formula; symmetry; system; method; remark; result
HfIn2 intermetallic; #123; neutral Hf interstitial, 24 atoms/cell; r2SCAN meta-GGA; -; maximum host-atom displacement Δr_max 0.221 Å
Hf2Sn; -; (001) film, about 14 Å thick, with Ti for the outermost Hf; GGA-PBEsol; -; density of states N(E) averaged over approximately E_F ± 0.2 eV 1.791 states/eV per atom
Co2Pt2Ni3 intermetallic; #139; -; GGA-PBEsol; without LO-TO splitting; highest optical phonon frequency at Γ 263 cm^-1
Ti4Zr2CoRh5 intermetallic; #139; -; MACE-MPA-0 (machine-learned potential); -; "VRH shear modulus G 34.40 GPa; VRH-averaged elastic modulus E 96.33 GPa; highest zone-center phonon frequency of the computed cell 267.8 cm^-1; ΔH_mix relative to Ti2ZrCo3 (P4/mmm) and Ti2ZrRh3 (P4/mmm) -9.011 meV per atom; ν (Hill average) 0.400; polycrystalline longitudinal sound velocity 4.975 km/s"